Computed values

[r2SCAN+rVV10] Sc3NiSi3 (C2/m): density = 3.98 g/cm³, energy above competing phases = -1 meV/atom, cohesive energy = 5.47 eV/atom, states at Fermi level = 0.46 per eV per atom
[r2SCAN+rVV10] BiICl2 (C2/m): density = 4.79 g/cm³, energy above competing phases = 24 meV/atom, cohesive energy = 2.62 eV/atom